According to rev-vdW-DF2, the CH₃CNHCH adsorbate on Ir(111) (remark: this method missed its lab check) has a formation energy (against CH4(g), NH3(g) and H2(g)) of 1.95 eV. At the LAK + Landauer transport level, the MoSi₂–TaN–MoSi₂ sandwich (electrodes: C11b (110), interlayer: N-terminated NaCl-structure (111), 7 atomic planes) (listed from the bottom up, matched at 3:7:3 surface cells, strained by up to 3.3%, each crystal's close-packed rows turned from the last one's by 19° then 19°) (remark: the same calculation in r2SCAN missed its lab check on sharp joins of pure metals; an idealized interface; sensitive to the cell, as the crystal has few channels) shows a specific resistance of 60.8 fΩ m², a mean electron reflection probability of 86.6 % and a Landauer conductance per area of 0.01424 ×10¹⁵ S/m². At the ωB97M-V/SMD//B3LYP-D4 level, aqueous-phase Si–N bond breaking by HF in silicon nitride modeled by the Si(NHSiH₃)₂(OH)-NHSiH₃ cluster (3 further explicit waters, etchant at 1 mol/L, associative path) (remark: this method missed its lab check) shows an electronic energy of the reactant complex relative to the separated reactants of -28.8 kJ/mol, an electronic energy of the first transition state relative to the separated reactants (Si-F forms) of -20.5 kJ/mol, an electronic energy of the first intermediate relative to the separated reactants (adduct) of -82.2 kJ/mol, an electronic energy of the second intermediate relative to the separated reactants (adduct) of -80.3 kJ/mol, an electronic energy of the second transition state relative to the separated reactants (Si-N breaks) of -61.5 kJ/mol and an electronic energy of the product complex relative to the separated reactants of -79.9 kJ/mol. At the r2SCAN on r2SCAN+rVV10 geometries level, one H2 molecule in a-HfSiO₄ (remark: not checked against measurements; a learned potential made the glass) shows a solution energy at the lowest site (from the free gas, negative if bound, median over 5 cells) of -0.07 eV.